Calculated properties

NiHf$_2$Sb (P2$_1$/m) / r²SCAN / electrons per atom (filled shells, Sb 5p) 3.7 / band centre from the Fermi level (filled shells, Sb 5p) -4.03 eV
Sn$_4$PdRuCa$_2$ (Amm2) / r²SCAN / elastic constant (C44) 33.1 GPa / elastic constant (C55) 40.5 GPa / elastic constant (C66) 64.8 GPa
MnGdO$_3$ (Pnma) / r²SCAN+U / electron mass (along b) 0.60 m_e / electron mass (along a) 3.8 m_e / electron mass (along c) 6.1 m_e
HfNiPdZn (I-4m2) / r²SCAN / electrons per atom (filled shells, Hf 5d) 3.3 / band centre from the Fermi level (filled shells, Hf 5d) -3.07 eV / electrons per atom (filled shells, Ni 3d) 8.9 / band centre from the Fermi level (filled shells, Ni 3d) -2.24 eV / electrons per atom (filled shells, Pd 4d) 9.2 / band centre from the Fermi level (filled shells, Pd 4d) -4.31 eV
GdCu3(OH)6Cl3 (P-3m1) / r²SCAN+U / volume 11.8 Å³ per atom
RhTlCl$_6$ (C2) / r²SCAN+rVV10 / mean Bader basin volume (Tl) 18.3 Å³ / mean Bader basin volume (Rh) 12.9 Å³ / mean Bader basin volume (Cl) 28.0 Å³
LaRh2GaSn (P4/nmm) / r²SCAN / energy of formation -0.83 eV per atom
AlMn$_3$RbO$_8$ (Cm) / r²SCAN+U / nearest neighbours (Mn–O) 1.83 Å / nearest neighbours (Al–O) 1.87 Å / nearest neighbours (Rb–O) 2.88 Å